We ran DD-PBE0 on HSE06 geometries on interstitial C next to interstitial H in 4H-SiC (P63mc) (4H polytype, charge 0, spin 1/2, about Cs symmetry, nucleus: C with 4 Si at 1.88 to 1.91 Å, 3.01 Å from the atom with the most spin, mean of 2 alike) and found that its isotropic ¹³C hyperfine coupling constant is 18.6 MHz, its dipolar ¹³C hyperfine coupling constant T (A∥ = a_iso + 2T) is 1.78 MHz and its integrated spin magnetization in the atom's Voronoi volume is 0.017 electrons.
When a F substitutional in cubic diamond (C) (charge 0, spin 3/2, about C3v symmetry, nucleus: C with 4 C at 1.54 to 1.55 Å, 2.52 Å from the atom with the most spin, mean of 3 alike) is calculated with r²SCAN on HSE06 geometries (remark: a state with opposed spins is lower; not HSE06's ground state; in a test radical the isotropic part was over 25% off the all-electron value), the isotropic ¹³C hyperfine coupling constant is 8.49 MHz and the dipolar ¹³C hyperfine coupling constant T (A∥ = a_iso + 2T) is -0.48 MHz.